We ran TM on In2BiSbO4 (space group No. 10) (remark: doubtful: it includes the strain energy of another functional's geometry) and found that its energy of mixing from InBiO2 and InSbO2 in the R-3m structure is -3.379 meV/atom.